Calculated properties

Crystal & Space group & System & Functional & Result \\
\hline
ordered Mg0.75Zn0.25O & Pmm2, #25 & at 8 GPa & GGA-PBEsol & average volume per atom 11 A^3/atom \\
CuRu2W & Fm-3m, #225 & - & PET-OMat-S (machine-learned potential) & formation energy per atom 0.1 eV/atom \\